{"compound": "PdNiTe(100) surface", "space_group": "P4/nmm", "system": "no spin", "method": "r2SCAN", "work function [eV]": 4.70}